Q: What does r2SCAN+rVV10 give for orthorhombic Sr3Sb2O [No. 63]?
A: The DOS at EF with SOC is 0.16 per eV per atom.

Task: estimate the r2SCAN result for CoPt4 [I4/m].
Answer: DOS at EF with SOC 0.98 per eV per atom and atomisation energy per atom including spin-orbit effects 5.11 eV per atom

Task: estimate the r2SCAN result for Y6Mg23Pt [Fm-3m].
Answer: DOS at EF with SOC 0.72 per eV per atom and atomisation energy per atom including spin-orbit effects 2.47 eV per atom

Q: What does r2SCAN give for Na3Pu3TaS8 [R-3m]?
A: The DOS at EF with SOC is 0.30 per eV per atom.

Q: What does r2SCAN give for ThIr2Zn2 [P4/mmm]?
A: The DOS at EF with SOC is 0.38 per eV per atom.

Q: What does r2SCAN+rVV10 give for orthorhombic CaSbAs [No. 63]?
A: The DOS at EF with SOC is 0.32 per eV per atom.

Q: What does r2SCAN+rVV10 give for monoclinic Ce2Y2CI5 [No. 12]?
A: The DOS at EF with SOC is 0.40 per eV per atom.

Task: estimate the r2SCAN result for tetragonal Mg3Ir5Si2 [No. 127].
Answer: DOS at EF with SOC 0.31 per eV per atom and atomisation energy per atom including spin-orbit effects 5.16 eV per atom